Computed values

| compound | symmetry | functional | plasma frequency [eV] | rms Fermi velocity [×10⁵ m/s] | resistivity times mean free path [×10⁻¹⁶ Ω m²] | lowest plasma frequency [eV] | highest plasma frequency [eV] | resistivity times mean free path along best axis [×10⁻¹⁶ Ω m²] |
|---|---|---|---|---|---|---|---|---|
| Ca2Au5Ga3 | Cmc2_1, no. 36 | r2SCAN | 3.69 | 5.33 | 20.7 | 2.55 | 4.50 | 14.4 |